crystal; symmetry; method; result
CrS (chromium(II) sulfide); P63/mmc; DFT (r2SCAN); volume 16.0 Å³/atom
CuZnGaS3; C222; hybrid DFT (HSE06); "theoretical least direct gap 2.17 eV; theoretical band gap with spin-orbit coupling 2.17 eV"